Simulation summary

Crystal  Symmetry  Case  Functional  Remark  Result
C6H12As2O8  P-1  -  HSE06+D3  -  theoretical bandgap energy 3.27 eV
BrF6Li  R-3m, #166  -  PBEsol  -  V/N 17.0 Å^3/atom
GaAl4N5  I4/m  -  PBEsol  -  Debye temperature from elastic constants 1052 K
Co4CrGa3  P4/mmm, #123  -  optB88-vdW  -  DOS within ~0.2 eV of E_F 0.666 states/eV per atom; near-E_F spin polarization 61.05 %; highest spin magnetic moment among all atomic sites 1.531 Bohr magnetons
AlC2Nb2Ti  P63/mmc, #194  -  HSE06  -  DOS within ~0.4 eV of E_F 0.231 states/eV per atom
Al4AsGa3P6  R3m, #160  +2.4% equibiaxial strain in (0001)  HSE06  -  strain perpendicular to the (0001) plane -0.947 %
C24H12B2N4S4  P-1, #2  pressurized to 1.5 GPa  r²SCAN+D3(BJ)  -  theoretical lowest direct bandgap 0.684 eV
Mg2ZnSe2Te  I-4m2  +1.12% shear strain between [100] and [001]  r2SCAN  -  E_strain 0.255 meV atom⁻¹; stress in shear 0.265 GPa
AlPS2Se2  P1, #1  -  PBEsol  without LO-TO splitting  maximum zone-center phonon frequency (no LO-TO splitting) 516 cm-1
CoLi4N2  Immm, #71  -  r²SCAN+rVV10  -  formation energy -0.40 eV/atom
AsGaHNa  P63mc, #186  keeping the NaGaPH lattice  HSE06  -  onset energy of strong light absorption (abs. coeff. 10/μm) 3.525 eV; spectral reflectance at 589 nm 22.35 %; index of refraction at 589 nm 2.793; extinction coefficient at 589 nm 0.000; index of refraction at 193 nm 1.883; extinction coefficient at 193 nm 1.920
V2NiRu7Si6  Fmm2  -2.25% biaxial strain in the (001) plane  MACE-MPA-0 (machine-learned potential)  -  V/N 12.5 Å^3/atom
C4H10Se  P1, #1  -  LDA  -  average electron effective mass 1.44 m0
N5Nb4Ta  R-3m, #166  pressurized to 3 GPa  r2SCAN  -  a-axis lattice constant 3.111 Å; c 38.06 Å; ρ 9.723 g/cm³; avg. NN distance r_NN 2.189 Å; smallest first-neighbour distance of tantalum 2.169 Å; maximum first-shell Ta–neighbour separation r_max 2.169 Å
CdHg4S2Se4Zn  Cm, #8  biaxially strained by +4.5% in the (100) plane, cell otherwise fixed  PBEsol  -  E_strain 36.67 meV atom⁻¹; mean in-plane stress σ_∥ (positive = tensile) 4.569 GPa
C12H14N4O6Cd  P-1, #2  -  r²SCAN+D3(BJ)  -  ρ 1.974 g/cm³; avg. NN distance r_NN 1.183 Å; a-axis lattice constant 4.926 Å; cell length b 6.364 Å; c 12.62 Å; Cd-site bond length averaged over the 6 nearest neighbours 2.313 Å
C14H4S12  P-1, #2  -  rVV10  -  theoretical bandgap energy 0.97 eV
PtZn  Pmmn, #59  keeping the PtAg lattice  r2SCAN  -  DOS within ~0.4 eV of E_F 0.381 states/eV per atom
Lu3NbO7  Pnma, #62  -  MACE-MPA-0+D3(BJ) (machine-learned potential)  without LO-TO splitting  maximum zone-center phonon frequency (no LO-TO splitting) 894 cm-1
barium orthogermanate (Ba2GeO4)  P21/c, #14  -  PBEsol  -  V/N 16.7 Å^3/atom
BrF3PdTl2  Amm2, #38  -  r2SCAN  -  V/N 21.9 Å^3/atom
Ni4AgAl5  P4/mmm  -  PBEsol  -  V/N 12.6 Å^3/atom
copper molybdate (CuMoO4)  C2/c, #15  -  rVV10  without LO-TO splitting  maximum zone-center phonon frequency (no LO-TO splitting) 815 cm-1
Ti8C2N3  C2/m  +0.75% biaxial strain in the (001) plane  PET-OMat-S (machine-learned potential)  -  V/N 12.1 Å^3/atom
Hg3Te5Zn2  R3m, #160  -  PET-MAD-S 1.6 (machine-learned potential)  -  frequency of the lowest Γ-point optical mode (negative values denote imaginary frequencies) 17.31 cm-1
GaSSeTl  P3m1, #156  uniaxial [1-100] strain of +2.25%, laterally clamped  PET-OMat-S+D3(BJ) (machine-learned potential)  -  E_strain 2.825 meV atom⁻¹; uniaxial normal stress (compression negative) 1.554 GPa
La2PtNi3  R-3m  -  PBEsol  without LO-TO splitting  maximum zone-center phonon frequency (no LO-TO splitting) 229 cm-1
ScTe  P63/mmc  -0.75% biaxial strain in the (10-10) plane  HSE06  -  DOS within ~0.2 eV of E_F 0.414 states/eV per atom; E_strain 0.832 meV atom⁻¹; mean in-plane stress σ_∥ (positive = tensile) -0.731 GPa
BClBrI  P21/m  +1% biaxial strain in the (010) plane, other dimensions held  HSE06+D3  -  avg. NN distance r_NN 1.867 Å; smallest first-neighbour distance of chlorine 1.728 Å; maximum first-shell Cl–neighbour separation r_max 1.728 Å
Al5TaTi4  P4/mmm, #123  -  PET-OMat-S (machine-learned potential)  -  V/N 16.3 Å^3/atom
CoCu3  P4/nmm, #129  -  PBEsol  without LO-TO splitting  maximum zone-center phonon frequency (no LO-TO splitting) 279 cm-1
MgSe2Te3Zn4  R3m, #160  -  PBEsol  -  V/N 26.6 Å^3/atom